Calculated properties

Ag2WS4 (silver tungsten sulfide) (I-42m, No. 121), +3% uniaxial strain along [100]
functional: rVV10
lowest optical-branch frequency at the BZ center (negative for an imaginary mode): 40.75 cm^-1